First-principles data

Formula & Symmetry & System & Functional & Remark & H − H_WZ [meV atom⁻¹] \\
\hline
AlSb & P6_3/mmc & 0.5 GPa & BLYP+SOC & doubtful: it includes the strain energy of another functional's geometry & 375.0 \\
MgTe & Fm-3m & at 3 GPa & r2SCAN+SOC & - & -59.16 \\